Cs2SbO3F in I4mm | r²SCAN+D3(BJ) | theoretical minimum direct energy gap: 2.024 eV